Relaxed structures from a DFT study of interstitial H near the interface of pseudomorphic In0.5Ga0.5As on InP(001)

They can include metastable forms and reference structures, such as a clean host or a free molecule. Learned potentials proposed many of the starting structures, and made any amorphous part.

A periodic cell (As56Ga24HIn72P40, charge -1), relaxed in r2SCAN:
193
Lattice="11.8138 0 0 0 11.8138 0 0 0 35.5036" pbc="T T T"
As 4.373 1.571 0.765
As 10.28 1.571 0.765
As 1.532 4.337 0.765
As 7.439 4.337 0.764
As 4.374 7.478 0.765
As 10.28 7.478 0.765
As 1.532 10.244 0.764
As 7.439 10.244 0.765
In -0.001 0 2.203
In 5.906 0 2.204
Ga 2.952 2.953 2.239
Ga 8.859 2.954 2.238
In 5.906 5.907 2.203
In 11.812 5.907 2.204
Ga 2.952 8.861 2.238
Ga 8.86 8.86 2.239
As 1.601 1.459 3.684
As 7.508 1.46 3.684
As 4.304 4.447 3.684
As 10.21 4.447 3.685
As 1.601 7.367 3.683
As 7.508 7.366 3.684
As 4.303 10.354 3.684
As 10.211 10.354 3.684
In 5.905 2.953 5.139
In 11.812 2.953 5.137
In -0.001 8.86 5.139
In 5.906 8.86 5.137
Ga 2.952 -0.001 5.165
Ga 8.858 0 5.163
Ga 2.951 5.906 5.162
Ga 8.858 5.906 5.165
As 4.317 1.476 6.614
As 10.223 1.476 6.612
As 1.586 4.43 6.613
As 7.492 4.431 6.616
As 4.316 7.382 6.61
As 10.223 7.383 6.614
As 1.587 10.336 6.616
As 7.493 10.337 6.613
In 5.905 -0.001 8.095
In 11.81 -0.001 8.094
Ga 2.95 2.952 8.074
Ga 8.858 2.951 8.075
In 5.902 5.908 8.095
In 11.811 5.905 8.095
Ga 2.954 8.856 8.075
Ga 8.858 8.86 8.074
As 1.593 1.485 9.543
As 7.502 1.484 9.545
As 4.306 4.42 9.544
As 10.215 4.418 9.544
As 1.596 7.389 9.544
As 7.498 7.395 9.543
As 4.312 10.323 9.543
As 10.213 10.327 9.545
In 5.906 2.956 11.025
In 11.811 2.951 11.031
Ga 2.947 5.901 11.011
Ga 8.852 5.904 11
In 0.001 8.86 11.023
In 5.912 8.866 11.036
Ga 2.95 11.807 10.998
Ga 8.858 11.812 11.011
As 4.317 1.452 12.459
As 10.222 1.457 12.48
As 1.582 4.442 12.485
As 7.495 4.445 12.476
As 4.317 7.364 12.47
As 10.219 7.365 12.46
As 1.583 10.357 12.472
As 7.499 10.36 12.492
Ga 2.951 2.927 13.91
Ga 8.857 2.949 13.925
Ga 2.951 8.858 13.907
Ga 8.876 8.856 13.922
In 5.904 0.018 13.989
In 5.903 5.908 13.981
In 11.785 5.901 13.978
In 11.809 11.811 13.99
As 1.602 1.496 15.418
As 7.502 1.526 15.426
As 4.309 4.366 15.38
As 10.196 4.393 15.42
As 1.573 7.423 15.375
As 7.525 7.408 15.394
As 4.293 10.317 15.389
As 10.226 10.294 15.426
Ga 8.862 0 16.843
Ga 2.935 5.889 16.756
In 11.811 2.949 16.918
Ga 8.821 5.878 16.875
In 5.915 8.871 16.862
Ga 2.924 11.775 16.872
In 5.939 3.011 16.959
In 0.056 8.894 16.957
As 4.36 7.256 18.171
As 4.372 1.379 18.294
As 10.273 1.37 18.335
As 1.55 4.538 18.312
As 10.278 7.286 18.294
As 7.444 10.432 18.323
As 7.366 4.639 18.431
As 1.66 10.344 18.43
In 5.911 0.03 19.924
In 2.948 2.926 19.865
In 8.832 2.988 19.85
In 11.787 5.898 19.916
In 8.89 8.862 19.873
In 0.041 11.778 19.9
In 5.699 6.102 20.114
In 3.16 8.641 20.072
H 4.422 7.376 21.163
P 1.453 1.501 21.38
P 7.398 1.506 21.381
P 4.413 4.325 21.409
P 10.345 4.388 21.382
P 1.387 7.381 21.412
P 7.457 7.427 21.412
P 10.349 10.333 21.38
P 4.459 10.395 21.416
In 8.861 0 22.843
In 2.985 5.937 22.794
In 8.895 5.901 22.85
In 5.895 8.848 22.847
In 2.948 0.036 22.851
In 5.918 2.925 22.893
In 0.011 2.963 22.889
In 11.783 8.87 22.895
P 10.335 1.472 24.343
P 7.393 4.44 24.339
P 1.5 4.454 24.336
P 1.484 10.348 24.339
P 7.387 10.341 24.34
P 4.426 1.472 24.373
P 4.43 7.381 24.352
P 10.333 7.376 24.373
In 0.003 0.001 25.815
In 2.947 2.97 25.82
In 8.862 2.956 25.814
In 0.017 5.899 25.819
In 5.907 5.91 25.815
In 2.957 8.861 25.814
In 8.851 8.869 25.82
In 5.917 11.804 25.82
P 1.476 1.478 27.3
P 7.385 1.479 27.3
P 4.435 4.435 27.304
P 10.34 4.431 27.3
P 1.48 7.387 27.303
P 7.382 7.384 27.304
P 4.432 10.337 27.303
P 10.341 10.34 27.301
In 2.955 0.002 28.771
In 8.863 0.003 28.772
In -0.001 2.953 28.77
In 5.908 2.955 28.771
In 2.958 5.912 28.774
In 8.863 5.908 28.771
In 0.001 8.862 28.771
In 5.905 8.859 28.773
P 4.426 1.486 30.254
P 10.332 1.486 30.256
P 1.483 4.424 30.251
P 7.391 4.424 30.254
P 4.426 7.393 30.26
P 10.333 7.393 30.254
P 1.484 10.331 30.254
P 7.39 10.33 30.252
In 0.001 0.001 31.707
In 5.908 0 31.705
In 2.953 2.955 31.746
In 8.861 2.955 31.748
In 0.001 5.907 31.705
In 5.909 5.907 31.708
In 2.953 8.863 31.749
In 8.86 8.862 31.746
P 1.471 1.455 33.208
P 7.377 1.454 33.208
P 4.436 4.454 33.208
P 10.344 4.455 33.208
P 1.47 7.361 33.208
P 7.378 7.361 33.208
P 4.437 10.362 33.209
P 10.343 10.361 33.208
In 2.953 0.001 34.712
In 8.86 0 34.712
In 0 2.954 34.659
In 5.906 2.953 34.659
In 2.953 5.907 34.712
In 8.861 5.908 34.712
In -0.001 8.861 34.659
In 5.907 8.861 34.66

A periodic cell (As56Ga24HIn72P40, charge -1), relaxed in r2SCAN:
193
Lattice="11.8138 0 0 0 11.8138 0 0 0 35.5036" pbc="T T T"
As 4.374 1.57 0.764
As 10.281 1.57 0.766
As 1.533 4.337 0.765
As 7.44 4.337 0.766
As 4.374 7.477 0.766
As 10.281 7.477 0.765
As 1.533 10.244 0.766
As 7.44 10.244 0.765
In 0.001 0.001 2.204
In 5.907 0.001 2.204
Ga 2.954 2.954 2.239
Ga 8.861 2.954 2.239
In 0.001 5.908 2.204
In 5.908 5.908 2.204
Ga 2.954 8.861 2.239
Ga 8.861 8.861 2.239
As 1.604 1.46 3.684
As 7.51 1.461 3.685
As 4.306 4.448 3.684
As 10.212 4.449 3.684
As 1.603 7.368 3.684
As 7.511 7.367 3.685
As 4.306 10.356 3.685
As 10.213 10.354 3.685
In 0.001 2.954 5.137
In 5.908 2.955 5.139
In 0.002 8.861 5.139
In 5.908 8.862 5.138
Ga 2.955 0.002 5.165
Ga 8.862 0.002 5.164
Ga 2.956 5.909 5.163
Ga 8.863 5.908 5.165
As 4.32 1.479 6.617
As 10.227 1.478 6.614
As 1.591 4.432 6.61
As 7.497 4.432 6.615
As 4.321 7.385 6.613
As 10.228 7.384 6.617
As 1.59 10.339 6.615
As 7.498 10.339 6.613
In 0.002 0.002 8.095
In 5.911 0.002 8.095
Ga 2.953 2.959 8.075
Ga 8.863 2.955 8.075
In 0.006 5.906 8.095
In 5.91 5.91 8.095
Ga 2.957 8.863 8.075
Ga 8.863 8.864 8.075
As 1.596 1.492 9.544
As 7.508 1.487 9.545
As 4.311 4.426 9.544
As 10.223 4.42 9.544
As 1.601 7.394 9.544
As 7.506 7.397 9.545
As 4.315 10.329 9.544
As 10.219 10.331 9.546
Ga 2.958 0.007 10.999
Ga 8.864 0.003 11.011
In 11.809 2.949 11.037
In 5.906 2.955 11.023
Ga 2.96 5.914 11.011
Ga 8.869 5.911 11.001
In 0.001 8.858 11.025
In 5.91 8.863 11.031
As 4.324 1.457 12.473
As 10.222 1.455 12.493
As 7.502 4.449 12.46
As 1.591 4.45 12.47
As 4.325 7.373 12.486
As 10.226 7.369 12.477
As 1.591 10.362 12.46
As 7.499 10.358 12.48
Ga 2.957 2.956 13.908
Ga 8.845 2.959 13.922
Ga 2.956 8.887 13.911
Ga 8.864 8.866 13.926
In 5.913 0.003 13.991
In 0.005 5.907 13.981
In 5.936 5.913 13.978
In 0.004 11.796 13.99
As 1.615 1.497 15.389
As 7.496 1.52 15.427
As 4.335 4.391 15.377
As 10.196 4.407 15.394
As 1.598 7.449 15.381
As 7.525 7.421 15.421
As 4.306 10.319 15.418
As 10.22 10.289 15.427
Ga 8.86 0.001 16.843
Ga 2.973 5.926 16.758
Ga 2.983 0.039 16.872
In 11.805 2.943 16.863
Ga 8.9 5.937 16.875
In 5.91 8.865 16.918
In 5.853 2.921 16.957
In 11.781 8.802 16.96
As 1.546 4.558 18.172
As 10.277 1.383 18.324
As 7.444 4.529 18.295
As 4.357 7.277 18.313
As 1.535 10.435 18.294
As 7.449 10.444 18.335
As 4.249 1.468 18.429
As 10.356 7.173 18.433
In 5.867 0.035 19.901
In 8.83 2.953 19.874
In 5.934 5.916 19.917
In 8.889 8.826 19.85
In 2.959 8.888 19.866
In 11.81 11.784 19.924
In 2.749 3.171 20.069
In 0.211 5.708 20.119
H 1.485 4.44 21.165
P 1.448 1.421 21.416
P 7.371 1.482 21.381
P 4.519 4.433 21.412
P 10.262 4.387 21.413
P 7.375 7.427 21.382
P 1.493 7.491 21.41
P 4.453 10.314 21.381
P 10.322 10.309 21.381
In 8.859 0.001 22.844
In 0.01 2.967 22.847
In 2.92 5.876 22.793
In 5.936 2.943 22.895
In 8.824 5.914 22.85
In 5.895 8.851 22.89
In 11.801 8.89 22.894
In 2.958 11.778 22.851
P 4.421 1.466 24.34
P 10.333 1.473 24.34
P 4.405 7.359 24.336
P 10.327 7.374 24.34
P 7.384 10.342 24.343
P 1.476 4.433 24.352
P 7.386 4.438 24.374
P 1.48 10.342 24.373
In 5.903 -0.001 25.816
In 11.803 0.01 25.821
In 8.868 2.945 25.82
In 2.949 2.954 25.814
In 5.889 5.915 25.82
In 11.812 5.904 25.815
In 2.959 8.844 25.819
In 8.858 8.858 25.815
P 1.474 1.477 27.303
P 7.379 1.474 27.301
P 4.426 4.427 27.304
P 10.338 4.43 27.304
P 1.471 7.38 27.304
P 7.379 7.383 27.3
P 4.429 10.336 27.3
P 10.335 10.335 27.301
In 0.001 2.955 28.773
In 5.904 2.953 28.771
In 2.948 5.902 28.774
In 8.857 5.906 28.772
In 5.906 8.861 28.771
In 11.811 8.86 28.771
In 2.951 11.812 28.772
In 8.856 11.811 28.772
P 4.422 1.483 30.254
P 10.329 1.484 30.252
P 1.48 4.421 30.26
P 7.387 4.421 30.254
P 4.422 7.391 30.251
P 10.329 7.391 30.254
P 1.48 10.328 30.254
P 7.387 10.328 30.256
In 5.905 0 31.707
In 11.812 0 31.705
In 2.953 2.952 31.749
In 8.859 2.953 31.746
In 5.905 5.907 31.705
In 11.811 5.908 31.708
In 2.953 8.859 31.746
In 8.859 8.86 31.748
P 1.469 1.452 33.209
P 7.377 1.453 33.208
P 4.436 4.454 33.209
P 10.341 4.453 33.209
P 1.47 7.36 33.209
P 7.376 7.359 33.208
P 4.435 10.36 33.208
P 10.342 10.361 33.208
In 2.953 0 34.712
In 8.86 0 34.712
In -0.001 2.954 34.66
In 5.907 2.954 34.66
In 2.953 5.907 34.713
In 8.859 5.907 34.712
In 0 8.861 34.66
In 5.906 8.861 34.66

A periodic cell (As56Ga24HIn72P40, net moment 1 μB), relaxed in r2SCAN:
193
Lattice="11.8138 0 0 0 11.8138 0 0 0 35.5036" pbc="T T T"
As 4.379 1.565 0.77
As 10.286 1.566 0.77
As 1.538 4.331 0.77
As 7.445 4.332 0.77
As 4.38 7.473 0.77
As 10.286 7.472 0.77
As 1.538 10.239 0.77
As 7.445 10.238 0.77
Ga 2.959 2.949 2.242
Ga 8.866 2.949 2.242
In 0.005 5.902 2.207
In 5.912 5.902 2.207
Ga 2.959 8.856 2.243
Ga 8.866 8.855 2.242
In 0.005 11.809 2.207
In 5.912 11.809 2.207
As 1.607 1.454 3.686
As 7.514 1.454 3.687
As 4.309 4.443 3.687
As 10.216 4.443 3.687
As 1.608 7.361 3.687
As 7.514 7.361 3.686
As 4.31 10.35 3.687
As 10.216 10.35 3.687
In 0.005 2.949 5.136
In 5.912 2.949 5.136
In 0.005 8.856 5.136
In 5.912 8.856 5.136
Ga 2.959 5.902 5.164
Ga 8.865 5.902 5.163
Ga 2.959 11.81 5.163
Ga 8.866 11.809 5.164
As 4.323 1.473 6.614
As 10.231 1.473 6.614
As 1.593 4.424 6.614
As 7.5 4.425 6.614
As 4.324 7.38 6.614
As 10.229 7.38 6.613
As 1.594 10.333 6.613
As 7.5 10.331 6.614
Ga 2.958 2.949 8.07
Ga 8.866 2.95 8.069
In 0.003 5.901 8.086
In 5.913 5.903 8.088
Ga 2.959 8.858 8.068
Ga 8.866 8.855 8.07
In 0.006 11.81 8.088
In 5.911 11.809 8.087
As 1.602 1.48 9.543
As 7.509 1.48 9.539
As 4.315 4.418 9.541
As 10.222 4.418 9.543
As 1.599 7.39 9.536
As 7.509 7.387 9.544
As 4.315 10.325 9.543
As 10.223 10.324 9.541
In 0.005 2.949 11.018
In 5.913 2.948 11.013
Ga 2.955 5.907 10.989
Ga 8.865 5.902 10.999
In 0.006 8.855 11.016
In 5.912 8.857 11.017
Ga 2.959 11.81 10.999
Ga 8.865 11.81 10.993
As 4.325 1.458 12.471
As 10.229 1.453 12.469
As 7.5 4.439 12.471
As 1.593 4.45 12.464
As 4.316 7.364 12.464
As 10.233 7.362 12.471
As 1.594 10.347 12.472
As 7.503 10.352 12.468
Ga 8.866 2.945 13.905
Ga 2.96 2.961 13.894
Ga 2.96 8.857 13.907
Ga 8.868 8.859 13.901
In 0.005 5.902 13.972
In 5.899 5.898 13.957
In 0.001 11.804 13.967
In 5.915 11.81 13.968
As 1.603 1.521 15.376
As 7.515 1.505 15.403
As 4.309 4.391 15.404
As 10.213 4.39 15.398
As 1.607 7.415 15.404
As 7.499 7.415 15.374
As 4.311 10.303 15.399
As 10.219 10.294 15.406
Ga 2.954 0.022 16.799
Ga 2.957 5.906 16.828
Ga 8.84 5.907 16.799
Ga 8.867 11.807 16.83
In 0.002 2.941 16.898
In 5.913 2.948 16.91
In 0.008 8.852 16.919
In 5.922 8.86 16.896
As 4.375 1.36 18.317
As 10.282 1.362 18.325
As 1.57 4.496 18.317
As 7.463 4.523 18.317
As 4.402 7.257 18.315
As 10.243 7.257 18.29
As 7.464 10.427 18.326
As 1.564 10.47 18.29
In 3.056 8.924 19.809
In 2.98 2.929 19.895
In 8.863 2.937 19.881
In 11.754 5.805 19.867
In 5.929 5.882 19.945
In 8.875 8.849 19.891
In 0.009 11.8 19.942
In 5.925 11.81 19.932
H 0.29 8.578 20.224
P 1.142 7.736 21.048
P 1.476 1.491 21.393
P 7.363 1.514 21.39
P 4.442 4.4 21.39
P 10.341 4.373 21.409
P 7.386 7.4 21.393
P 4.468 10.315 21.406
P 10.305 10.352 21.408
In 2.92 5.937 22.812
In 8.832 0.028 22.859
In 0.016 2.937 22.916
In 5.901 2.959 22.902
In 8.865 5.902 22.854
In 5.922 8.844 22.914
In 2.958 11.808 22.852
In 11.745 8.929 22.974
P 4.427 1.461 24.353
P 10.331 1.462 24.36
P 1.494 4.431 24.356
P 7.396 4.435 24.354
P 4.429 7.364 24.354
P 10.329 7.356 24.374
P 1.502 10.348 24.374
P 7.395 10.344 24.36
In 0.004 0.001 25.846
In 2.956 2.944 25.836
In 8.866 2.952 25.837
In 0.015 5.887 25.842
In 5.914 5.904 25.835
In 2.973 8.845 25.841
In 8.858 8.856 25.845
In 5.908 11.807 25.837
P 1.481 1.47 27.32
P 7.386 1.472 27.307
P 4.438 4.423 27.306
P 10.342 4.425 27.316
P 1.482 7.376 27.311
P 7.387 7.377 27.319
P 4.436 10.333 27.316
P 10.344 10.33 27.311
In 0.004 2.948 28.792
In 5.912 2.948 28.786
In 2.961 5.899 28.787
In 8.868 5.903 28.794
In 0.007 8.853 28.788
In 5.912 8.856 28.791
In 2.957 11.806 28.795
In 8.864 11.81 28.787
P 4.43 1.48 30.262
P 10.335 1.478 30.263
P 1.489 4.417 30.263
P 7.394 4.416 30.262
P 4.429 7.385 30.263
P 10.339 7.387 30.266
P 1.487 10.32 30.266
P 7.395 10.325 30.263
In 0.007 5.901 31.72
In 5.912 5.901 31.719
In 0.004 11.808 31.719
In 5.912 11.809 31.719
In 2.959 2.948 31.76
In 8.864 2.948 31.76
In 2.959 8.852 31.762
In 8.866 8.856 31.761
P 1.476 1.448 33.215
P 7.382 1.448 33.216
P 4.441 4.449 33.216
P 10.348 4.448 33.215
P 1.476 7.354 33.218
P 7.383 7.355 33.215
P 4.442 10.355 33.215
P 10.348 10.356 33.217
In 0.005 2.948 34.667
In 5.912 2.948 34.668
In 2.959 5.901 34.722
In 8.866 5.902 34.72
In 0.005 8.855 34.668
In 5.912 8.855 34.667
In 2.959 11.808 34.72
In 8.865 11.809 34.722

A periodic cell (As56Ga24HIn72P40, net moment 1 μB), relaxed in r2SCAN:
193
Lattice="11.8138 0 0 0 11.8138 0 0 0 35.5036" pbc="T T T"
As 4.376 1.569 0.77
As 10.283 1.568 0.77
As 1.535 4.335 0.77
As 7.441 4.335 0.77
As 4.376 7.475 0.77
As 10.283 7.476 0.77
As 1.534 10.242 0.77
As 7.442 10.242 0.77
In 0.002 -0.001 2.208
In 5.909 -0.001 2.208
Ga 2.955 2.953 2.244
Ga 8.862 2.953 2.243
In 0.002 5.906 2.207
In 5.909 5.906 2.208
Ga 2.956 8.86 2.243
Ga 8.863 8.86 2.244
As 1.604 1.459 3.689
As 7.511 1.459 3.688
As 4.305 4.448 3.69
As 10.213 4.448 3.688
As 1.604 7.367 3.687
As 7.511 7.366 3.689
As 4.306 10.355 3.688
As 10.213 10.354 3.689
In 0.001 2.954 5.139
In 5.909 2.954 5.138
In 0.003 8.861 5.139
In 5.909 8.861 5.139
Ga 2.955 0.001 5.166
Ga 8.862 0.001 5.166
Ga 2.954 5.91 5.166
Ga 8.862 5.907 5.166
As 4.32 1.48 6.617
As 10.226 1.48 6.618
As 1.588 4.434 6.617
As 7.497 4.431 6.618
As 4.319 7.388 6.618
As 10.227 7.385 6.617
As 1.59 10.338 6.617
As 7.496 10.339 6.617
In 0.001 0.002 8.091
In 5.909 0.003 8.093
Ga 2.955 2.96 8.071
Ga 8.861 2.956 8.077
In 5.907 5.909 8.091
In 11.812 5.907 8.095
Ga 2.956 8.865 8.076
Ga 8.863 8.863 8.072
As 1.596 1.493 9.541
As 4.312 4.425 9.547
As 1.598 7.394 9.546
As 7.505 7.394 9.542
As 10.217 10.333 9.547
As 7.503 1.488 9.55
As 10.214 4.425 9.553
As 4.311 10.336 9.55
Ga 2.956 0.019 10.999
Ga 8.861 0.004 11.006
In 0 2.954 11.024
In 5.908 2.958 11.027
Ga 2.955 5.911 11.002
Ga 8.852 5.911 11.007
In 0.002 8.863 11.019
In 5.915 8.866 11.018
As 4.317 1.473 12.486
As 10.224 1.463 12.482
As 1.593 4.445 12.474
As 7.486 4.454 12.489
As 4.329 7.37 12.468
As 10.221 7.373 12.473
As 1.587 10.373 12.462
As 7.497 10.358 12.48
Ga 2.961 2.971 13.931
Ga 8.855 2.956 13.914
Ga 2.969 8.887 13.873
Ga 8.863 8.866 13.914
In 5.909 0.009 13.978
In 5.884 5.899 13.998
In 11.808 5.902 13.958
In 11.809 11.811 13.982
As 1.598 7.454 15.339
As 1.606 1.505 15.407
As 7.501 1.522 15.415
As 10.211 4.401 15.407
As 7.513 7.413 15.401
As 4.307 10.306 15.404
As 10.209 10.303 15.419
As 4.254 4.439 15.454
Ga 8.855 0.004 16.837
Ga 8.857 5.907 16.842
Ga 2.951 11.807 16.841
In 11.794 2.929 16.897
In 5.884 2.972 16.906
Ga 2.883 6.017 16.915
In 0.012 8.841 16.91
In 5.93 8.873 16.899
H 1.597 6.787 18.011
As 4.376 1.36 18.329
As 10.27 1.362 18.34
As 7.457 4.516 18.33
As 4.426 7.299 18.35
As 10.274 7.269 18.331
As 1.55 10.422 18.329
As 7.46 10.438 18.337
As 1.542 4.454 18.363
In 2.985 2.9 19.933
In 8.862 2.942 19.896
In 11.812 5.886 19.945
In 2.965 8.844 19.887
In 8.866 8.848 19.889
In 0.009 11.796 19.938
In 5.911 11.801 19.948
In 5.934 5.888 19.954
P 1.466 1.475 21.413
P 7.38 1.489 21.399
P 4.448 4.398 21.403
P 10.338 4.394 21.405
P 1.476 7.391 21.389
P 7.387 7.401 21.404
P 4.437 10.306 21.401
P 10.349 10.301 21.394
In 5.915 2.943 22.906
In 11.813 2.944 22.904
In 2.955 5.898 22.857
In 8.865 5.899 22.866
In 0.008 8.846 22.892
In 5.909 8.854 22.899
In 2.959 11.796 22.871
In 8.866 11.802 22.855
P 4.428 1.46 24.357
P 10.333 1.457 24.355
P 1.486 4.428 24.352
P 7.394 4.43 24.359
P 4.428 7.366 24.352
P 10.338 7.368 24.354
P 1.483 10.329 24.357
P 7.394 10.336 24.353
In 2.957 2.946 25.833
In 8.865 2.944 25.834
In 0.005 5.898 25.832
In 5.909 5.899 25.834
In 2.958 8.848 25.834
In 8.865 8.852 25.831
In 0.003 11.803 25.833
In 5.912 11.805 25.833
P 1.478 1.468 27.306
P 7.385 1.469 27.308
P 4.434 4.423 27.308
P 10.343 4.423 27.306
P 1.479 7.374 27.309
P 7.386 7.377 27.306
P 4.435 10.329 27.306
P 10.341 10.329 27.308
In 0.004 2.946 28.784
In 5.91 2.947 28.785
In 2.957 5.899 28.788
In 8.864 5.9 28.784
In 0.004 8.853 28.785
In 5.911 8.854 28.784
In 2.957 11.807 28.784
In 8.864 11.807 28.786
P 4.427 1.479 30.259
P 10.334 1.479 30.259
P 1.485 4.415 30.26
P 7.392 4.417 30.258
P 4.428 7.386 30.259
P 10.334 7.385 30.259
P 1.486 10.323 30.258
P 7.392 10.323 30.259
In 0.003 5.902 31.716
In 5.91 5.902 31.716
In 0.004 11.809 31.716
In 5.91 11.809 31.716
In 2.957 2.948 31.758
In 8.864 2.949 31.757
In 2.957 8.856 31.757
In 8.864 8.855 31.758
P 1.473 1.449 33.213
P 7.38 1.449 33.213
P 4.439 4.45 33.213
P 10.345 4.45 33.214
P 1.473 7.356 33.213
P 7.38 7.356 33.213
P 4.439 10.357 33.214
P 10.346 10.357 33.213
In 0.003 2.95 34.667
In 5.91 2.95 34.667
In 2.956 5.904 34.719
In 8.863 5.904 34.72
In 0.003 8.857 34.666
In 5.91 8.857 34.666
In 2.956 11.811 34.72
In 8.863 11.811 34.719

A periodic cell (As56Ga24HIn72P40, charge +1), relaxed in r2SCAN:
193
Lattice="11.8138 0 0 0 11.8138 0 0 0 35.5036" pbc="T T T"
As 4.374 1.569 0.771
As 10.282 1.57 0.771
As 1.533 4.335 0.771
As 7.44 4.336 0.771
As 4.375 7.476 0.772
As 10.281 7.476 0.771
As 1.533 10.243 0.771
As 7.439 10.242 0.771
In 0 0 2.208
In 5.907 0 2.208
Ga 2.953 2.953 2.244
Ga 8.861 2.954 2.244
In 0 5.907 2.208
In 5.908 5.906 2.209
Ga 2.954 8.86 2.244
Ga 8.86 8.86 2.243
As 1.601 1.461 3.685
As 7.508 1.461 3.685
As 4.303 4.449 3.685
As 10.21 4.449 3.685
As 1.601 7.367 3.685
As 7.508 7.367 3.685
As 4.303 10.356 3.685
As 10.21 10.356 3.685
In 5.905 2.955 5.132
In 11.812 2.955 5.132
In 5.905 8.862 5.132
In 11.812 8.862 5.132
Ga 2.952 0.003 5.16
Ga 8.859 0.002 5.16
Ga 2.952 5.909 5.161
Ga 8.858 5.909 5.16
As 4.315 1.482 6.61
As 10.222 1.482 6.61
As 1.585 4.433 6.61
As 7.492 4.433 6.609
As 4.315 7.389 6.61
As 10.221 7.389 6.609
As 1.585 10.341 6.609
As 7.492 10.339 6.61
In 5.903 0.004 8.078
In 11.811 0.004 8.08
Ga 2.95 2.958 8.063
Ga 8.857 2.958 8.062
In 5.904 5.911 8.079
In 11.809 5.911 8.078
Ga 2.95 8.867 8.06
Ga 8.857 8.865 8.063
As 1.592 1.49 9.536
As 7.499 1.49 9.533
As 4.305 4.429 9.536
As 10.211 4.429 9.535
As 1.59 7.399 9.531
As 7.499 7.396 9.536
As 4.305 10.337 9.535
As 10.212 10.336 9.536
Ga 2.949 0.008 10.986
Ga 8.855 0.008 10.983
In 5.903 2.959 11.002
In 11.808 2.96 11.003
Ga 2.945 5.917 10.979
Ga 8.855 5.913 10.986
In 5.901 8.867 11.002
In 11.809 8.867 11.003
As 4.313 1.471 12.462
As 10.216 1.47 12.46
As 1.581 4.46 12.456
As 7.489 4.451 12.462
As 4.307 7.378 12.457
As 10.219 7.376 12.462
As 1.582 10.36 12.462
As 7.488 10.363 12.459
In 11.805 0.008 13.948
Ga 2.947 2.971 13.88
Ga 8.853 2.96 13.891
In 5.892 5.912 13.942
Ga 2.949 8.871 13.889
Ga 8.852 8.871 13.884
In 5.902 0.009 13.952
In 11.805 5.914 13.952
As 1.593 1.532 15.37
As 7.501 1.518 15.393
As 4.298 4.405 15.39
As 10.201 4.406 15.39
As 1.597 7.423 15.387
As 7.49 7.426 15.372
As 4.298 10.316 15.39
As 10.199 10.316 15.385
Ga 2.948 0.036 16.785
Ga 8.852 0.009 16.813
Ga 2.947 5.917 16.806
Ga 8.829 5.915 16.79
In 5.899 2.963 16.888
In 11.806 2.959 16.881
In 5.905 8.87 16.879
In 11.804 8.869 16.869
As 4.358 1.385 18.312
As 10.262 1.388 18.31
As 1.547 4.53 18.31
As 7.439 4.541 18.313
As 4.365 7.285 18.31
As 10.229 7.302 18.273
As 7.441 10.446 18.309
As 1.516 10.493 18.264
In 11.725 5.863 19.834
In 2.994 8.966 19.765
In 5.902 0.005 19.915
In 11.797 0.012 19.916
In 2.926 2.933 19.87
In 8.852 2.961 19.863
In 5.922 5.936 19.922
In 8.85 8.873 19.864
P 1.255 7.634 21.141
P 1.472 1.481 21.386
P 7.39 1.488 21.37
P 4.482 4.36 21.36
P 10.34 4.401 21.387
P 7.396 7.405 21.386
P 4.439 10.316 21.383
P 10.323 10.333 21.377
H 2.153 6.8 21.864
In 8.853 0.003 22.853
In 5.955 2.906 22.899
In 11.806 2.923 22.866
In 8.864 5.9 22.854
In 5.931 8.863 22.864
In 11.752 8.924 22.938
In 2.961 11.809 22.853
In 3.299 5.546 23.22
P 10.333 1.463 24.349
P 7.389 10.338 24.347
P 4.429 1.461 24.352
P 1.445 4.374 24.408
P 7.397 4.433 24.352
P 4.479 7.404 24.401
P 10.334 7.364 24.355
P 1.495 10.344 24.357
In 8.867 2.946 25.839
In 8.863 8.86 25.837
In 5.912 11.804 25.838
In 11.812 11.808 25.839
In 2.962 2.893 25.892
In 5.962 5.896 25.889
In 11.809 5.924 25.87
In 2.936 8.86 25.868
P 1.467 1.445 27.337
P 7.387 1.47 27.304
P 4.439 4.421 27.311
P 10.342 4.421 27.311
P 1.481 7.376 27.33
P 7.41 7.39 27.334
P 4.439 10.33 27.311
P 10.341 10.331 27.307
In 0 2.949 28.805
In 5.916 2.942 28.798
In 2.965 5.894 28.808
In 8.877 5.896 28.813
In 5.91 8.858 28.805
In 11.81 8.861 28.804
In 2.963 11.793 28.814
In 8.863 11.809 28.794
P 4.43 1.479 30.265
P 10.331 1.478 30.264
P 1.487 4.415 30.267
P 7.393 4.414 30.265
P 4.43 7.386 30.267
P 10.339 7.388 30.272
P 1.484 10.318 30.272
P 7.395 10.327 30.264
In 0.008 5.902 31.732
In 5.913 5.901 31.729
In 0.002 11.81 31.729
In 5.912 11.809 31.729
In 2.959 2.946 31.771
In 8.863 2.946 31.771
In 2.957 8.851 31.774
In 8.863 8.857 31.771
P 1.473 1.449 33.217
P 7.38 1.449 33.219
P 4.439 4.45 33.216
P 10.345 4.45 33.216
P 1.475 7.354 33.222
P 7.38 7.356 33.217
P 4.439 10.357 33.216
P 10.345 10.358 33.218
In 0.002 2.95 34.673
In 5.909 2.95 34.674
In 2.958 5.902 34.73
In 8.863 5.904 34.727
In 0.002 8.858 34.674
In 5.909 8.857 34.673
In 2.956 11.81 34.727
In 8.863 11.811 34.728
